Relaxed structures from a DFT study of a free-standing 0.64 nm thick (100) film of W2N (I41/amd); 3 atomic layers

They can include metastable forms, forms that only their symmetry keeps from distorting, and reference structures, such as a clean host or a free molecule. Many lattices were held, and may come from another functional.

A film (6 N and 12 W atoms), relaxed in PBEsol:
18
Lattice="4.2964 0 0 0 7.8595 0 0 0 19.3" pbc="T T F"
N 2.148 2.075 7.377
N 0 7.749 7.377
W 0 1.996 7.619
W 2.148 4.12 7.623
W 0 5.704 7.623
W 2.148 7.829 7.619
W 0 0.102 9.65
W 2.148 1.862 9.65
W 0 3.684 9.65
N 2.148 3.946 9.65
N 0 5.878 9.65
W 2.148 6.141 9.65
W 0 1.996 11.681
W 2.148 4.12 11.677
W 0 5.704 11.677
W 2.148 7.829 11.681
N 2.148 2.075 11.923
N 0 7.749 11.923

A film (6 N and 12 W atoms), relaxed in r2SCAN:
18
Lattice="4.2964 0 0 0 7.8595 0 0 0 19.3" pbc="T T F"
N 2.148 2.086 7.347
N 0 7.739 7.347
W 0 2.008 7.613
W 2.148 4.14 7.601
W 0 5.685 7.601
W 2.148 7.816 7.613
W 0 0.119 9.65
W 2.148 1.846 9.65
W 0 3.664 9.65
N 2.148 3.952 9.65
N 0 5.872 9.65
W 2.148 6.161 9.65
W 0 2.008 11.687
W 2.148 4.14 11.699
W 0 5.685 11.699
W 2.148 7.816 11.687
N 2.148 2.086 11.953
N 0 7.739 11.953
